DFT results

TiSnPtS6 (P-31c) | r2SCAN+rVV10 | harmonic mean of the directional hole effective masses 1.048 m0
Co2Al3 intermetallic (P-3m1, No. 164) | MS2 (remark: doubtful: it includes the strain energy of another functional's geometry) | formation energy per atom -0.40 eV atom⁻¹
ordered Sc2Ta0.5Nb0.5Co3 (I4/mmm, No. 139) | DFT-PBEsol | theoretical band gap 0.00 eV
indium bismuth selenide (In2BiSe) (R-3m, No. 166), on the lattice of In2BiTe | HSEsol | theoretical band gap 0.00 eV
UGa intermetallic (P-6m2, No. 187) | DFT (LDA) (remark: doubtful) | largest local spin magnetic moment μ_spin 0.000 Bohr magnetons
Ga5NAs3Sb (R3m, No. 160) | PET-OMat-S (machine-learned potential) | B0 58 GPa
bismuth sodium titanate (Cmm2, No. 35), on the lattice of NaBiSn2O6 | DFT-PBEsol | harmonic mean of the directional hole effective masses 1.743 m0
Cs2SrF4 (I4/mmm) | DFT-PBEsol | B0 33 GPa
cobalt gold silicide (CoAu7Si2) (I4/mmm, No. 139), on the lattice of CoPt7Si2 | DFT (LDA) (remark: doubtful) | density of electronic states g(E) within roughly 0.2 eV on either side of the Fermi level 0.806 states/eV per atom | spin polarization ratio near the Fermi energy -58.66 %
Ni2Cu2Al3 intermetallic (I4mm, No. 107), +1.2% biaxial strain in the (001) plane | hybrid DFT (HSE06) | theoretical band gap 0.00 eV
strontium gallium telluride (Sr2GaTe4) (P21/m, No. 11) | DFT-PBEsol | density of electronic states g(E) within roughly 0.4 eV on either side of the Fermi level 0.096 states/eV per atom
Mo2As3 (C2/m), +1.6% biaxial strain in the (001) plane | hybrid DFT (HSE06) | density of electronic states g(E) within roughly 0.2 eV on either side of the Fermi level 0.288 states/eV per atom
FeNi6Cu intermetallic (P4/mmm, No. 123) | DFT (r2SCAN) | lowest optical-branch frequency at the BZ center (negative for an imaginary mode) 156.5 cm-1
zirconium tantalum nickel silicide (ZrTaNi2Si4) (P4mm, No. 99) | BLYP | density of electronic states g(E) within roughly 0.2 eV on either side of the Fermi level 0.680 states/eV per atom | spin polarization ratio near the Fermi energy -1.05 % | largest local spin magnetic moment μ_spin 0.136 Bohr magnetons
Ta7Co intermetallic (Pm-3, No. 200), +1.5% biaxial strain in the (001) plane | EAM (force field) | strain energy per atom 7.388 meV per atom | average of the two in-plane principal stresses (tension taken as positive) 4.361 GPa
plutonium germanide (PuGe3) (P4/mmm, No. 123) | DFT (LDA) | total magnetic moment per atom 0.00 μB per atom